Simulation summary

crystal & case & functional & remark & minimum principal component of the elastic dipole tensor (positive = expansive) [eV] & P$_2$, elastic dipole tensor eigenvalue with P$_1$ ≤ P$_2$ ≤ P$_3$ (positive for expansion) [eV] & largest eigenvalue of the defect force-dipole tensor (positive when the defect expands the lattice) [eV] \\
\hline
body-centered cubic W & complex of Ta at a substitutional site and a vacancy, lowest-energy structure on the migration pathway & RPBE & the same calculation in PBEsol missed its lab check & -6.6 & -6.6 & -6.4 \\